{"compound": "P_In point defect near the interface of a coherent In0.5Ga0.5As epilayer on InP(001)", "system": "6.8 Å into the InP from interface 1, at a site bonded to 4 P, Fermi level at the VBM of In0.5Ga0.5As, against black P and tetragonal In", "method": "HSE", "remark": "one site in one model; a hybrid's energy for a metal is a doubtful reference; not checked against measurements", "defect formation energy in charge state +2 [eV]": 1.75, "defect formation energy in charge state +1 [eV]": 2.22, "defect formation energy in charge state 0 [eV]": 2.80, "defect formation energy in charge state -1 [eV]": 4.07}
{"compound": "a-GaZnO (Ga:Zn = 1:5)", "system": "H atom (neighbours Zn at 1.68 Å (which has 4 O), Zn at 1.78 Å (4 O); nearest O at 2.67 and 2.86 Å) at interstitial H (charge -1; as H on metal; nearest metals Zn at 1.7 Å, Zn at 1.8 Å, Zn at 2.8 Å, Zn at 3.3 Å and Zn at 3.4 Å)", "method": "HSE06 on r²SCAN geometries", "remark": "such values missed their lab check, which had only other elements; a learned potential made the glass; usually not the lowest form at this charge; the sign means little, as η is near 1", "²H quadrupolar coupling constant (C_Q) [MHz]": -0.038, "quadrupolar asymmetry parameter ηQ": 0.93}
{"compound": "cubic Y2O3", "space_group": "Ia-3", "system": "interstitial Al, in the lowest form on its migration path", "method": "r²SCAN", "remark": "a rival form or path lies close; not checked against measurements", "minimum principal component of the elastic dipole tensor, charge state +1, Fermi level at the valence band maximum (positive for expansion) [eV]": 4.3, "middle eigenvalue of the elastic dipole tensor, charge state +1, EF at the valence band maximum (positive for lattice expansion) [eV]": 4.3, "elastic dipole tensor, max. principal value (q = +1, EF at VBM, > 0 for expansion) [eV]": 17.5}
{"compound": "S in place of one N atom 4.8 Å below the N-terminated ε-TaN(10-11) surface", "method": "RPBE on rescaled rev-vdW-DF2 geometries", "remark": "the same calculation in rev-vdW-DF2 missed its lab check on pure metals", "substitution energy (S taken from gaseous H2S minus H2, N returned to gaseous NH3 minus 3/2 H2) [eV]": 2.70}